DFT results

Formula, Symmetry, Case, Method, Remark, Smallest-magnitude principal value of the ⁶⁹Ga hyperfine tensor [MHz], ⁶⁹Ga principal hyperfine coupling constant (second largest in magnitude) [MHz], ⁶⁹Ga A-tensor eigenvalue of largest magnitude [MHz]
wurtzite GaN, P63mc, "Li on Ga's site next to interstitial H, charge +1, spin 1, about Cs symmetry, nucleus: Ga with 4 N at 1.91 to 1.99 Å and 1 Li at 2.59 Å, 1.99 Å from the atom with the most spin, mean of 2 alike", HSE06 hybrid DFT, the isotropic part lacks core polarization, -47.1, -51.9, -52.3
GaAs, -, "vacancy–tellurium defect pair (VGa–TeAs), charge -1, spin 1/2, about Cs symmetry, nucleus: Ga with 4 As at 2.45 to 2.47 Å, 2.45 Å from the atom with the most spin", HSE06 hybrid DFT, sensitive to the k-mesh; the isotropic part lacks core polarization, -41.9, -49.2, -52.6